DFT results

According to r2SCAN+rVV10, chalcopyrite MgSiN2 (space group I-42d) (temperature: 300) has a lattice thermal conductivity in its best direction at 300 K by the Boltzmann equation in r2SCAN of 67.06 W/(m K), a mean lattice thermal conductivity with one isotope of each element at 300 K by the Boltzmann equation in r2SCAN of 68.96 W/(m K), a share of the heat-carrying phonons' scattering that is by four-phonon collisions at 300 K by the Boltzmann equation in r2SCAN of 2.0 %, a free path beyond which half of the heat is carried at 300 K by the Boltzmann equation in r2SCAN of 125.4 nm, a lattice thermal conductivity along a at 300 K by the Boltzmann equation in r2SCAN of 67.06 W/(m K) and a lattice thermal conductivity along b at 300 K by the Boltzmann equation in r2SCAN of 67.06 W/(m K). In experiments on MgSiN2 (Pna21), the thermal conductivity is 21.9 W/(m K) (ceramic).